HSE run on Cs8Ga11Cl in R-3c finished: calculated band gap = 1.26 eV
HSE run on NaLi2MnBr6 in P1 finished: calculated band gap = 1.10 eV
HSE run on ordered Cs0.5Rb0.5RuO4 in C2/m finished: calculated band gap = 1.57 eV
HSE run on Sr2NH in R-3m finished: calculated band gap = 2.72 eV
HSE run on Ru2MnSb in Fm-3m finished: calculated band gap = 0.00 eV
HSE run on CdPuO4(OH)2 in P1 finished: calculated band gap = 2.54 eV
r²SCAN run on BaFeGaAl2 in P4/mmm finished: calculated band gap = 0.00 eV
HSE run on HgTi2Br6 in C2/m finished: calculated band gap = 1.89 eV
r²SCAN run on ordered MgTa0.5Nb1.5N3 in C2/m finished: calculated band gap = 0.00 eV
HSE run on C2H8BrN in C2/c finished: calculated band gap = 6.11 eV
HSE run on SrBiSe2F in P4/nmm finished: calculated band gap = 1.00 eV
HSE run on Cs2SO4 in Pnma finished: calculated band gap = 7.02 eV